The aluminum–lutetium complex (Al_Hf–Lu_Hf) in monoclinic HfO2 in P21/c, #14 (charge -1, spin 1/2, about C1 symmetry, nucleus: O with 3 Hf at 2.04 to 2.13 Å, 4.92 Å from the atom with the most spin) was studied in HSE (remark: this charge is never the stable one), where its principal ¹⁷O hyperfine value (smallest in size) equals -0.42 MHz, its principal ¹⁷O hyperfine value (middle in size) equals -0.52 MHz, its principal ¹⁷O hyperfine value (largest in size) equals -7.20 MHz and its core-polarization part of the isotropic ¹⁷O hyperfine coupling equals 1.71 MHz.